## CdGeBi2 in I-42d, tetragonal
r2SCAN meta-GGA results
remark: without LO-TO splitting
highest phonon wavenumber at q = 0 (without LO–TO splitting): 186 1/cm

## Hf2S in P63/mmc, hexagonal, +1.2% biaxial strain in the (10-10) plane
MACE-MPA-0 (machine-learned potential) results
remark: without LO-TO splitting
highest phonon wavenumber at q = 0 (without LO–TO splitting): 269 1/cm

## KBaSF in P4/nmm, tetragonal
DFT-LDA results
remark: without LO-TO splitting
highest phonon wavenumber at q = 0 (without LO–TO splitting): 311 1/cm

## Ti2Zr4B3C in C2, on the lattice of Hf2Zr4B3C
PET-OMAD-S (machine-learned potential) results
remark: without LO-TO splitting
highest phonon wavenumber at q = 0 (without LO–TO splitting): 519 1/cm

## InGa3N4 in R3m, +1.5% shear strain between [1-100] and [11-20]
GFN1-xTB (tight binding) results
remark: without LO-TO splitting
highest phonon wavenumber at q = 0 (without LO–TO splitting): 510 1/cm

## K2H2S in C2/c, monoclinic
DFT-LDA results
remark: without LO-TO splitting
highest phonon wavenumber at q = 0 (without LO–TO splitting): 4013 1/cm

## Ba6Bi3IBr2 in C2/m, monoclinic
SevenNet-l3i5 (machine-learned potential) results
remark: without LO-TO splitting
highest phonon wavenumber at q = 0 (without LO–TO splitting): 94 1/cm

## MnRhF6 in R-3, rhombohedral, on the lattice of CoRhF6
r2SCAN meta-GGA results
remark: without LO-TO splitting
highest phonon wavenumber at q = 0 (without LO–TO splitting): 516 1/cm

## LuAlTa2O8 in P2/m, monoclinic
MACE-MPA-0 (machine-learned potential) results
remark: without LO-TO splitting
highest phonon wavenumber at q = 0 (without LO–TO splitting): 796 1/cm

## TiZr4 in I4/m, tetragonal
PET-OMat-S (machine-learned potential) results
remark: without LO-TO splitting
highest phonon wavenumber at q = 0 (without LO–TO splitting): 172 1/cm

## Ba2YTaO6 in I4/m
HSE06 hybrid DFT results
remark: without LO-TO splitting
highest phonon wavenumber at q = 0 (without LO–TO splitting): 824 1/cm

## Rh2Co3Ni in C2/m, monoclinic, +2% uniaxial strain along [001], other dimensions held
r2SCAN meta-GGA results
remark: without LO-TO splitting
highest phonon wavenumber at q = 0 (without LO–TO splitting): 264 1/cm

## Ga4PAs3 in P-43m
DFT (PBEsol) results
remark: without LO-TO splitting
highest phonon wavenumber at q = 0 (without LO–TO splitting): 337 1/cm

## BaSr3Sn4O12 in P4/mmm, tetragonal
rigid-ion Morse (force field) results
remark: without LO-TO splitting
highest phonon wavenumber at q = 0 (without LO–TO splitting): 738 1/cm

## Cs2Al2As2S in C2/m, monoclinic, at 6 GPa
PET-OMat-S (machine-learned potential) results
remark: without LO-TO splitting
highest phonon wavenumber at q = 0 (without LO–TO splitting): 467 1/cm

## Cd4SSe3 in Pm, monoclinic, +1.6% biaxial strain in the (001) plane, other dimensions held
PET-OMat-S (machine-learned potential) results
remark: without LO-TO splitting
highest phonon wavenumber at q = 0 (without LO–TO splitting): 233 1/cm